Computed values

We ran Boltzmann equation in PET-MAD, on a structure that the potential relaxed and DFT didn't on HfSe3 (P2_1/m) (temperature: 300) and found that its relative weight of the Wigner coherence term in κ_lat at 300 K (BTE with an ML interatomic potential) is 3 %, its fractional four-phonon scattering rate Γ4/Γ_tot of heat-carrying phonons at 300 K from the Boltzmann transport equation (BTE) using an ML interatomic potential is 13 % and its phonon mean free path at which the normalized cumulative κL reaches 0.5 (BTE with an MLFF, T = 300 K) is 35.6 nm. When CsAsH2 (Amm2) (gap: HSE06, wavelength: 589, thickness: 500) is calculated with r²SCAN+rVV10 with independent particles and HSE06's gap, the high-frequency dielectric constant ε∞ in the independent-particle approximation is 3.95. We ran HSE06 with spin-orbit coupling on SrBi2Te4 (R-3m) and found that its HSE06+SOC band gap is 0.10 eV and its E_inv (HSE06, negative for inverted bands) is -0.27 eV. We ran G0W0@r²SCAN on cubic CdS (F-43m) (start: r²SCAN) and found that its minimum direct gap from r²SCAN-based G₀W₀ is 2.37 eV and its ΔEg (direct minus fundamental, G0W0 from r²SCAN) is 0.00 eV. In experiments on it, the band gap is 2.42 eV (sphalerite, 298 K). We ran r²SCAN on Mg6NiZn2 (P-62m) (treated as non-magnetic) and found that its ΔHf is -0.08 eV/atom. We ran r²SCAN+rVV10 on KTh2Se6 (Immm) and found that its atomic volume is 28.4 Å³ per atom. When Ac3GaO6 (Cmc2_1) is calculated with r²SCAN, the electron density-of-states effective mass is 0.39 m_e, the minimum directional electron effective mass is 0.38 m_e, the effective electron mass mn* in the direction of largest mass is 0.40 m_e, the energy separation to the next conduction band at the CBM is 1.45 eV, the hole DOS mass is 8.27 m_e and the smallest principal effective mass of holes is 2.23 m_e. We ran GGA-PBEsol on RuPd2 (Immm) and found that its atomic volume is 14.1 Å³ per atom. When LaAl2Si2 (P-3m1) is calculated with r²SCAN, the ρ(300 K) for 8 nm × 8 nm wire from r2SCAN is 26.6 μΩ cm. We ran r²SCAN+rVV10 on rhombohedral Al4C3 (R-3m) and found that its effective mass of electrons is 0.38 m_e. When Cs2Cd(SeO3)2 (R-3m) is calculated with HSE, the computed direct band gap is 5.40 eV, the ρ is 5.00 g cm⁻³ and the E_compound − E_competing phases is 0 meV/atom. When Nb3Re (P4/mmm) is calculated with GGA-PBEsol, the electron-phonon resistivity at 300 K is 5.4 μΩ cm. We ran r²SCAN on Ca2Mg3Cd (P6_3/mmc) and found that its ΔHf is -0.22 eV/atom. We ran HSE on Li4(CN2)F2 (Pmna) and found that its atomic volume is 10.5 Å³ per atom. We ran HSE on SrMgSbH (P3m1) and found that its atomic volume is 23.4 Å³ per atom. When AgZnAl (Pnma) is calculated with PBEsol, Reuss's bound at 300 K, the bulk modulus in the Reuss approximation at 300 K calculated with the PBEsol functional is 88.6 GPa.